Simulation summary

Crystal, Symmetry, Method, Remark, Mixing energy relative to Ba2PtCuSb2 and Ba2PtZnSb2 in the P-6m2 structure [meV atom⁻¹]
Ba4Pt2ZnCuSb4, Imm2, r2SCAN+SOC, doubtful: it includes the strain energy of another functional's geometry, -28.19